Computed values

Task: estimate the transition-state theory on rev-vdW-DF2//r2SCAN+rVV10 result for the reaction [C11H19O2]* + Hf(NMe2)4 → NMe2* + [C11H19O2]Hf(NMe2)3 (Hf(NMe2)4 = tetrakis(dimethylamido)hafnium) at a full inhibitor layer of 2,2,6,6-tetramethyl-3,5-heptanedione (enol) (bound by Hthd + OH* → C11H19O2* + H2O; 1.4 per nm²) on OH-terminated amorphous SiO2 (4.1 OH nm⁻²) (1.45 nm² slab cell, gas phase at 10 Pa) (remark: not checked against measurements; a higher saddle may lie on the way; one patch of a glass that a learned potential made; the reference layer relaxed to a lower form; the slab has a lower form; with estimated vibrations).
Answer: log10 of the surface reaction rate constant relative to the adsorbed state, k in s⁻¹, T = 250 °C -22.4